Computed values

gas-phase reaction MgCp(NiPr2) → MgCp + NiPr2 by a collision-limit estimate on PBE0-D3(BJ) (remark: not checked against measurements) => log₁₀ of the upper-bound high-pressure-limit rate coefficient in s⁻¹ at 200 °C -12.4, log₁₀ of the upper-bound high-pressure-limit rate coefficient in s⁻¹ at 300 °C -6.9, log₁₀ of the upper-bound high-pressure-limit rate coefficient in s⁻¹ at 400 °C -3.1
gas-phase reaction Ni(allyl)(hfac) → Ni(hfac) + allyl, hfac: hexafluoroacetylacetonato by a collision-limit estimate on CCSD(T)//PBE0-D3(BJ) (remark: not checked against measurements; the program warned about an electronic state) => log₁₀ of the upper-bound high-pressure-limit rate coefficient in s⁻¹ at 200 °C -12.8, log₁₀ of the upper-bound high-pressure-limit rate coefficient in s⁻¹ at 300 °C -7.0, log₁₀ of the upper-bound high-pressure-limit rate coefficient in s⁻¹ at 400 °C -3.0
gas-phase reaction ZnCl(OH) → ZnCl + OH by a collision-limit estimate on ωB97M-V//PBE0-D3(BJ) (remark: not checked against measurements) => log₁₀ of the upper-bound high-pressure-limit rate coefficient in s⁻¹ at 200 °C -27.2, log₁₀ of the upper-bound high-pressure-limit rate coefficient in s⁻¹ at 300 °C -19.5, log₁₀ of the upper-bound high-pressure-limit rate coefficient in s⁻¹ at 400 °C -14.0
gas-phase reaction HfF3 → HfF2 + F by a collision-limit estimate on CCSD(T)//PBE0-D3(BJ) (remark: not checked against measurements) => log₁₀ of the upper-bound high-pressure-limit rate coefficient in s⁻¹ at 200 °C -54.1, log₁₀ of the upper-bound high-pressure-limit rate coefficient in s⁻¹ at 300 °C -41.7, log₁₀ of the upper-bound high-pressure-limit rate coefficient in s⁻¹ at 400 °C -33.1
gas-phase reaction [Al(iPr)3]2 → 2 Al(iPr)3 by a collision-limit estimate on ωB97M(2)//PBE0-D3(BJ) (remark: not checked against measurements; at the collision or kT/h limit) => log₁₀ of the upper-bound high-pressure-limit rate coefficient in s⁻¹ at 200 °C 13.0
gas-phase reaction SiF3(dmae) → SiF3 + dmae, dmae: 2-dimethylaminoethoxo by a collision-limit estimate on ωB97M-V//PBE0-D3(BJ) (remark: not checked against measurements) => log₁₀ of the upper-bound high-pressure-limit rate coefficient in s⁻¹ at 200 °C -39.6, log₁₀ of the upper-bound high-pressure-limit rate coefficient in s⁻¹ at 300 °C -29.0, log₁₀ of the upper-bound high-pressure-limit rate coefficient in s⁻¹ at 400 °C -21.6
the gas-phase reaction Sn(SMe)4 → Sn(SMe)3 + SMe by a collision-limit estimate on r2SCAN-D4//PBE0-D3(BJ) (remark: not checked against measurements) => log₁₀ of the upper-bound high-pressure-limit rate coefficient in s⁻¹ at 200 °C -8.3, log₁₀ of the upper-bound high-pressure-limit rate coefficient in s⁻¹ at 300 °C -3.4, log₁₀ of the upper-bound high-pressure-limit rate coefficient in s⁻¹ at 400 °C 0.1
gas-phase reaction Si(allyl)Cl3 → SiCl3 + allyl by a collision-limit estimate on PBE0-D3(BJ) (remark: not checked against measurements) => log₁₀ of the upper-bound high-pressure-limit rate coefficient in s⁻¹ at 200 °C -14.7, log₁₀ of the upper-bound high-pressure-limit rate coefficient in s⁻¹ at 300 °C -8.8, log₁₀ of the upper-bound high-pressure-limit rate coefficient in s⁻¹ at 400 °C -4.7